1. Pb6SSe5 [C2/m, no. 12]: r2SCAN (remark: doubtful) orientationally averaged effective hole mass (harmonic average) 0.140 m₀
2. WMoS3Se [C2/m], sheet, 3 layers: r2SCAN+D3(BJ) orientationally averaged effective hole mass (harmonic average) 0.833 m₀